{"compound": "NbSr2RbO5", "space_group": "Immm, No. 71", "method": "DFT-r2SCAN", "electron effective mass [electron masses]": 1.60}
{"compound": "thorium chloride", "space_group": "I41/amd, No. 141", "method": "r2SCAN+rVV10", "electron effective mass [electron masses]": 17.00}